compound; functional; remark; κ_AF(300 K) [W/(m K)]; thermal diffusivity a (T = 300 K) [mm²/s]
Sb27Ge8Se57Te8 glass; r²SCAN+rVV10; "a learned potential made the glass; this method failed its lab check; its conductivities tend to be low"; 0.149; 0.117
61.4HfO2-20.5Al2O3-18.1SiO2 glass (mol%); r²SCAN+rVV10; "a learned potential made the glass; this method failed its lab check; its conductivities tend to be low"; 0.811; 0.334
C54H46 glass (density 1.783 g/cm³); r²SCAN+rVV10; "a learned potential made the glass; this method failed its lab check; its conductivities tend to be low"; 0.936; 0.505
H4.7N51.9Si43.4 glass (density 2.8 g/cm³); r²SCAN+rVV10; "a learned potential made the glass; this method failed its lab check; its conductivities tend to be low"; 1.29; 0.645
89Ta2O5-11Y2O3 glass (mol%); r²SCAN+rVV10; "a learned potential made the glass; this method failed its lab check; its conductivities tend to be low"; 0.701; 0.318
77HfO2-12TiO2-11SiO2 glass (mol%); r²SCAN+rVV10; "a learned potential made the glass; this method failed its lab check; its conductivities tend to be low"; 0.801; 0.325
40.4Bi2O3-35.1Al2O3-24.6TeO2 glass (mol%); r²SCAN+rVV10; "a learned potential made the glass; this method failed its lab check; its conductivities tend to be low"; 0.545; 0.262
amorphous Hf75Ti25 oxide; r²SCAN+rVV10; "a learned potential made the glass; this method failed its lab check; its conductivities tend to be low"; 0.872; 0.337
Ge48As13Te39 glass; r²SCAN+rVV10; "a learned potential made the glass; this method failed its lab check; its conductivities tend to be low"; 0.176; 0.128
56.2Ta2O5-43.8WO3 glass (mol%); r²SCAN+rVV10; "a learned potential made the glass; this method failed its lab check; its conductivities tend to be low"; 0.571; 0.285
amorphous Si74Al26 oxide; r²SCAN+rVV10; "a learned potential made the glass; the cells have voids; this method failed its lab check; its conductivities tend to be low"; 0.902; 0.518
Si0.65Al0.23Ba0.12O1.306N0.306 glass; r²SCAN+rVV10; "a learned potential made the glass; this method failed its lab check; its conductivities tend to be low"; 0.886; 0.471
La0.61Al0.29Ba0.1O0.866N0.389 glass; r²SCAN+rVV10; "a learned potential made the glass; this method failed its lab check; its conductivities tend to be low"; 0.675; 0.338
73.9In2O3-26.1SnO2 glass (mol%); r²SCAN+rVV10; "a learned potential made the glass; this method failed its lab check; its conductivities tend to be low"; 0.807; 0.322
amorphous Si55Al34Mg11 oxide; r²SCAN+rVV10; "a learned potential made the glass; this method failed its lab check; its conductivities tend to be low"; 0.988; 0.504
18.3Ta2O5-36.7TiO2-20.1SiO2-24.9TeO2 glass (mol%); r²SCAN+rVV10; "a learned potential made the glass; this method failed its lab check; its conductivities tend to be low"; 0.664; 0.311